{"formula": "VMoRu", "sg": "P4/nmm", "xc": "r²SCAN", "states at the Fermi level [per eV per atom]": 0.66}